{"formula": "unsupported (011) nanosheet comprising 8 cationic layers of m-HfO2 (P21/c)", "case": "with 1 HCl taken up on each face per 37 Å² cell", "xc": "r2SCAN+rVV10", "remark": "not checked against measurements", "cation layer 1 effective coordination number (layers numbered from the surface, mean of top and bottom)": 5.9, "cation layer 2 effective coordination number (layers numbered from the surface, mean of top and bottom)": 6.7, "cation layer 3 effective coordination number (layers numbered from the surface, mean of top and bottom)": 6.8, "cation layer 4 effective coordination number (layers numbered from the surface, mean of top and bottom)": 6.7}
{"formula": "a free-standing (011) film of 12 cation layers cut from polar orthorhombic (Pca21) Hf0.5Zr0.5O2", "case": "polar axis c, Hf and Zr in alternate planes, bare, faces named by its polarization as cut", "xc": "r2SCAN+rVV10", "remark": "not checked against measurements; the film left that phase as it relaxed, and what it became depends on the search", "effective coordination number in cation layer 1, counted from the positively polarized surface": 5.6, "effective coordination number in cation layer 2, counted from the positively polarized surface": 6.5, "effective coordination number in cation layer 3, counted from the positively polarized surface": 6.3, "effective coordination number in cation layer 4, counted from the positively polarized surface": 6.4, "effective coordination number in cation layer 5, counted from the positively polarized surface": 6.3, "effective coordination number in cation layer 6, counted from the positively polarized surface": 6.3}
{"formula": "Pca2_1 ZrO2 (110) slab in vacuum (8 cation layers)", "case": "polar axis c, bare", "xc": "r2SCAN+rVV10", "remark": "not checked against measurements", "cation layer 1 effective coordination number (layers numbered from the surface, mean of top and bottom)": 5.2, "cation layer 2 effective coordination number (layers numbered from the surface, mean of top and bottom)": 6.6, "cation layer 3 effective coordination number (layers numbered from the surface, mean of top and bottom)": 6.8, "cation layer 4 effective coordination number (layers numbered from the surface, mean of top and bottom)": 6.8}
{"formula": "unsupported 6-cation-layer slab model of the brookite TiO2 (001) surface", "case": "indexed on a 9.2 × 5.4 × 5.1 Å cell, with 7 H2O taken up on each face per 50 Å² cell", "xc": "r2SCAN+rVV10", "remark": "not checked against measurements", "cation layer 1 effective coordination number (layers numbered from the surface, mean of top and bottom)": 5.5, "cation layer 2 effective coordination number (layers numbered from the surface, mean of top and bottom)": 5.8, "cation layer 3 effective coordination number (layers numbered from the surface, mean of top and bottom)": 5.8}